Q: What does r2SCAN meta-GGA give for Mg at a Σ = 5 (001) twist boundary in bcc Mo (Mo substitutional site, 1.7 Å off the boundary plane, 1 solute/0.99 nm²) (remark: this method missed its lab check)?
A: The E_seg relative to a substitutional site in bulk Mo (negative if bound) is -0.22 eV.